vdW-DF-cx predicts that Cd3ZnTe2Se2 (Amm2) has a calculated band gap of 0.5 eV.